Computed values

formula, space group, case, method, remark, result
Hf2TiCN2, P3m1, "neutral N monovacancy (next to 6 Hf), 24-atom simulation cell, with respect to the elemental phases", DFT-PBE, doubtful: it includes the strain energy of another functional's geometry, defect formation enthalpy ΔH_f 3.61 eV
Hf3Nb3Al2C4, P-3m1, "Si substituting for C (next to 6 Nb), site fraction 1/12", WC, doubtful: it includes the strain energy of another functional's geometry, substitutional energy 2.43 eV